[AM05] SnSi₁₁ (C222), neutral Si vacancy (site 4 of 5), in the tin-rich limit, using a cell of 24 atoms: E_f = 3.23 eV
[DFT-r2SCAN] ordered In₀.₃₇₅Ga₀.₁₂₅Al₀.₅As (Cm), neutral In vacancy (site 3 of 3), 32-atom cell, chemical potentials of the pure elements (remark: doubtful): E_f = 3.71 eV
[DFT-r2SCAN] LiLaGe₂ (Pnma), neutral La vacancy, 32-atom cell, chemical potentials of the pure elements: E_f = 3.67 eV
[DFT-r2SCAN] HfTiVSe₆, neutral Se vacancy (next to 2 Ti and 1 V) in a sheet, 27-atom cell, chemical potentials of the pure elements: E_f = 1.17 eV
[PET-OMat-S (machine-learned potential)] ordered BaCu₂Sn₀.₅Ge₁.₅ (P4̄m2), neutral Ge vacancy (4-fold site), 30-atom cell, chemical potentials of the pure elements: E_f = 0.94 eV
[DFT-PBEsol] Ag₅Cu₃ (P4̄m2), neutral Ag vacancy (site 3 of 4), in the copper-rich limit, using a cell of 32 atoms: E_f = 1.03 eV
[DFT-HSE06] Li₂SrSe₂ (P3̄m1), neutral Se vacancy, 30-atom cell, chemical potentials of the pure elements (remark: doubtful: it includes the strain energy of another functional's geometry): E_f = 4.92 eV
[DFT (LDA)] ordered Cd₀.₂₅Zn₀.₇₅S₀.₅Te₀.₅ (Pm), neutral antisite Te on the Cd sublattice, 32-atom cell, chemical potentials of the pure elements (remark: doubtful: it includes the strain energy of another functional's geometry): E_f = 2.15 eV
[BLYP] La₂NbIr₄Ge₃ (P4̄m2), neutral La vacancy, 30-atom cell, chemical potentials of the pure elements (remark: doubtful: it includes the strain energy of another functional's geometry): E_f = 3.25 eV
[DFT-r2SCAN] Cs₂CoS₂F (P3̄m1), neutral antisite Co on the S sublattice, 24-atom cell, chemical potentials of the pure elements (remark: doubtful): E_f = 2.58 eV
[DFT (LDA)] KZnB₃O₆ (P1̄), neutral native Zn interstitial, 44-atom cell, chemical potentials of the pure elements (remark: doubtful: it includes the strain energy of another functional's geometry): E_f = 1.97 eV
[DFT-PBEsol] RuRh₃ (I4/mmm), neutral antisite Rh on the Ru sublattice, in the rhodium-rich limit, using a cell of 32 atoms: E_f = -0.07 eV
[DFT-PBEsol] MoPO4 (Cmcm), neutral Mo interstitial, 48-atom cell, from the pure elements (remark: not the ground state; doubtful: the cell isn't fully relaxed): E_f = 4.14 eV
[DFT-HSE06] Nb2In (I4/mmm), neutral Nb vacancy, 27-atom cell, Nb-rich (remark: doubtful: it includes the strain energy of another functional's geometry): E_f = 2.39 eV
[DFT-r2SCAN] Fr2NiF6 (Fm-3m), neutral H interstitial, 36-atom cell, from the pure elements (remark: doubtful: the cell's symmetry or starting geometry may have kept it from a lower structure): E_f = 2.19 eV
[PET-MAD-S 1.6 (machine-learned potential)] Ba₅Ga₂Al₃Sn (P6̄m2), neutral Sn vacancy, 44-atom cell, chemical potentials of the pure elements: E_f = 2.63 eV